We ran DFT (PBEsol) on Mg2HgC3N6 (C2/m) and found that its lowest Γ-point phonon frequency excluding acoustic modes (imaginary reported as negative) is 80.63 cm⁻¹. When GaInO4Zn (R3m, #160) (ε_biax = +3% in the (11-20) plane, all other strains zero) is calculated with DSH, the calculated E_gap is 3.60 eV. When unstrained GaInO4Zn (phase not stated) is measured, the band gap is 3.4 eV.